At the r²SCAN+rVV10 level, a manganese substitutional on iron (MnFe) (site 1 of 3) in Fe3Co5 intermetallic in #99 (1 in 12) shows a D(E) averaged from about 0.4 eV below to about 0.4 eV above EF of 0.653 states/eV per atom, a spin polarization near EF of -58.19 %, a net spin magnetic moment per cell of 72.19 Bohr magnetons and a max. atomic spin moment ms of 3.420 Bohr magnetons. According to DFT-r2SCAN, Pt4 S1 Se2 Te5 in #156 has a D(E) averaged from about 0.4 eV below to about 0.4 eV above EF of 0.331 states/eV per atom. At the r²SCAN+rVV10 level, HfO (hafnium oxide) in #189 shows a D(E) averaged from about 0.4 eV below to about 0.4 eV above EF of 0.039 states/eV per atom. According to MS1, a mercury substitutional on indium (HgIn) in Ti3Ir4In intermetallic in #123 (1 in 4) has a D(E) averaged from about 0.4 eV below to about 0.4 eV above EF of 0.513 states/eV per atom. According to DFT-HSE06, Ta substituting for Hf in HfZrN2 in P-6m2 (8.33% Ta) has a D(E) averaged from about 0.4 eV below to about 0.4 eV above EF of 0.209 states/eV per atom. According to DFT-r2SCAN, a neutral calcium-on-tin antisite (CaSn) in CaLaInSn intermetallic in #216 (32-atom cell) has a D(E) averaged from about 0.4 eV below to about 0.4 eV above EF of 0.616 states/eV per atom. According to r²SCAN+SOC, TaCo2Cu in P4/mmm (remark: doubtful: the average over energy may be far from the value at the Fermi level itself, and can even change the other way) has a D(E) averaged from about 0.4 eV below to about 0.4 eV above EF of 0.283 states/eV per atom. According to HISS, Sr2YAg2 intermetallic in #127 has a D(E) averaged from about 0.4 eV below to about 0.4 eV above EF of 0.666 states/eV per atom. At the optB88-vdW level, a bismuth substitutional on ruthenium (BiRu) in B2 RuAl in #221 (1 in 16) shows a D(E) averaged from about 0.4 eV below to about 0.4 eV above EF of 0.609 states/eV per atom. According to DFT-PBEsol, a neutral Pd vacancy in LaPdAg2In4 in R-3m (32-atom cell) has a D(E) averaged from about 0.4 eV below to about 0.4 eV above EF of 0.433 states/eV per atom. According to rMS-RPBEl, LaAgZn2 intermetallic in #225 has a D(E) averaged from about 0.4 eV below to about 0.4 eV above EF of 0.451 states/eV per atom. According to DFT-HSE06, Ta3TiCu6Ga2 intermetallic in #8 has a D(E) averaged from about 0.4 eV below to about 0.4 eV above EF of 0.636 states/eV per atom and a mixing energy relative to Ti2Cu3Ga and Ta2Cu3Ga in the Cmmm structure of 36.18 meV atom⁻¹. According to DFT-r2SCAN, a neutral lithium-on-technetium antisite (LiTc) in LiTcF6 (lithium technetium fluoride) in #225 (32-atom cell) (remark: doubtful: the average over energy may be far from the value at the Fermi level itself, and can even change the other way) has a D(E) averaged from about 0.4 eV below to about 0.4 eV above EF of 1.169 states/eV per atom. According to DFT-r2SCAN, Hg substituting for Zn in Zr3Pt2PdZn3 in P31m (1 in 9) has a D(E) averaged from about 0.4 eV below to about 0.4 eV above EF of 0.586 states/eV per atom. According to DFT-r2SCAN, P substituting for C (site 1 of 2) in Zr4NiC3 in P63/mmc (1 in 18) has a D(E) averaged from about 0.4 eV below to about 0.4 eV above EF of 0.314 states/eV per atom. According to TM, a hafnium substitutional on titanium (HfTi) in TiNiAl5 intermetallic in #160 (1 in 4) has a D(E) averaged from about 0.4 eV below to about 0.4 eV above EF of 0.516 states/eV per atom. According to DFT-r2SCAN, a lanthanum substitutional on yttrium (LaY) in Y3AlO (yttrium aluminum oxide) in #221 (1 in 24) has a D(E) averaged from about 0.4 eV below to about 0.4 eV above EF of 0.561 states/eV per atom. According to DFT-PBEsol, a neutral tantalum vacancy (VTa) (site 3 of 3) in ZrTa5Mo6 intermetallic in #12 (24-atom cell) (remark: doubtful: it relaxed to a cell whose proportions differ from the given one's by over 8%) has a D(E) averaged from about 0.4 eV below to about 0.4 eV above EF of 0.976 states/eV per atom. At the DFT (LDA) level, Hf2ZrNi2Si3 in C2/m shows a D(E) averaged from about 0.4 eV below to about 0.4 eV above EF of 0.538 states/eV per atom. According to DFT-r2SCAN, Al4 Cr3 Mn4 Mo4 W1 in #215 (remark: doubtful: the cell isn't fully relaxed) has a D(E) averaged from about 0.4 eV below to about 0.4 eV above EF of 0.716 states/eV per atom, a spin polarization near EF of -21.39 %, a max. atomic spin moment ms of 2.673 Bohr magnetons and a mixing energy relative to MoCrMnAl and MoWMnAl in the F-43m structure of 27.17 meV atom⁻¹. According to vdW-DF, a nickel substitutional on platinum (NiPt) (next to 6 Pt and 6 Rh) in Rh2Pt7 intermetallic in #162 (1 in 21) (remark: doubtful) has a D(E) averaged from about 0.4 eV below to about 0.4 eV above EF of 1.604 states/eV per atom and a net spin magnetic moment per cell of 3.549 Bohr magnetons. At the MS-B86bl level, Sc4Ni4Ga3Si (scandium nickel gallium silicide) in #10 shows a D(E) averaged from about 0.4 eV below to about 0.4 eV above EF of 0.672 states/eV per atom. According to DFT (LDA), Ta3Si2 (tantalum silicide) in #127 has a D(E) averaged from about 0.4 eV below to about 0.4 eV above EF of 0.538 states/eV per atom. At the DFT-r2SCAN level, a neutral Mg vacancy (next to 12 Mg) in Mg14ZnGa in P-6m2 (48-atom cell) (remark: doubtful) shows a D(E) averaged from about 0.4 eV below to about 0.4 eV above EF of 0.335 states/eV per atom. At the r²SCAN+SOC level, ordered Ag2Te0.5Se2.5 in #87 shows a D(E) averaged from about 0.4 eV below to about 0.4 eV above EF of 0.466 states/eV per atom. At the r²SCAN+SOC level, a neutral nickel vacancy (VNi) (site 2 of 4) in Ir3Ni7 intermetallic in #12 (30-atom cell) shows a D(E) averaged from about 0.4 eV below to about 0.4 eV above EF of 1.549 states/eV per atom. At the BEEF-vdW level, a neutral sulfur vacancy (VS) (site 6 of 7) in Mo2 Nb2 S7 Se1 in #6 (24-atom cell) shows a D(E) averaged from about 0.4 eV below to about 0.4 eV above EF of 0.495 states/eV per atom. According to DFT-HSE06, a neutral N interstitial in TaNb6MoC4 in P3m1 (48-atom cell) has a D(E) averaged from about 0.4 eV below to about 0.4 eV above EF of 0.294 states/eV per atom. According to r²SCAN+D3(BJ), a cadmium substitutional on silver (CdAg) in BaPdAg intermetallic in #187 (1 in 12) has a D(E) averaged from about 0.4 eV below to about 0.4 eV above EF of 0.347 states/eV per atom. At the HISS level, a phosphorus substitutional on tellurium (PTe) (site 2 of 7) in Hf1 Pd3 Se1 Te7 in #156 (1 in 21) shows a D(E) averaged from about 0.4 eV below to about 0.4 eV above EF of 0.324 states/eV per atom. At the DFT-r2SCAN level, Ba2ScSnO6 (barium scandium tin oxide) in #225 shows a D(E) averaged from about 0.4 eV below to about 0.4 eV above EF of 0.716 states/eV per atom. According to DFT-r2SCAN, a neutral yttrium vacancy (VY) (site 2 of 2) in LaY4Al5 intermetallic in #123 (40-atom cell) has a D(E) averaged from about 0.4 eV below to about 0.4 eV above EF of 0.511 states/eV per atom.